[r²SCAN+D3(BJ)-ATM] triclinic Zn2SnSiAs2P2 in P1: average electron effective mass = 0.38 m_e
[optB88-vdW] rhombohedral GeBi2Te4 in R3m (remark: doubtful): average electron effective mass = 0.79 m_e
[LAK] triclinic Sn4RuP4 in P1: average electron effective mass = 0.30 m_e
[DFT-PBEsol] rhombohedral Mo4Sn3PbO16 in R3: average electron effective mass = 4.17 m_e
[hybrid DFT (HSE06)] rhombohedral Ca4P2ClI in R-3m: average electron effective mass = 0.46 m_e
[DFT (r2SCAN)] rhombohedral Li4HgP2 in R-3m: average electron effective mass = 0.49 m_e
[PBEsol+D3] tetragonal CsBaCl3 in P4/mbm: average electron effective mass = 0.42 m_e
[DFT (r2SCAN)] monoclinic Li2LaYSe4 in P2/m (remark: doubtful): average electron effective mass = 0.49 m_e
[DFT-PBEsol] Li2PbBr4 in C2/m: average electron effective mass = 0.42 m_e
[rev-vdW-DF2] Y4TeSe3At4 in Cm (remark: doubtful): average electron effective mass = 0.89 m_e
[r²SCAN+D3(BJ)] CuAgHgGeS3Te in P1 (remark: doubtful: the gap is so narrow that the bands may be inverted): average electron effective mass = 0.07 m_e
[DFT (r2SCAN)] monoclinic Mg3ZnCd2Cl6 in C2/m (remark: doubtful: it relaxed to a cell whose proportions differ from the given one's by over 8%): average electron effective mass = 0.20 m_e
[DFT (LDA)] Pb2MgS3 in P-3m1: average electron effective mass = 0.26 m_e
[PBEsol+SOC] monoclinic BaAsH in P2_1/m (remark: doubtful: the gap is so narrow that the bands may be inverted): average electron effective mass = 0.40 m_e
[LDA (VWN)] orthorhombic MgCdZn2O4 in Cmmm: average electron effective mass = 0.19 m_e
[DFT-PBEsol] Ga2TaSbO8 in Cmmm: average electron effective mass = 0.57 m_e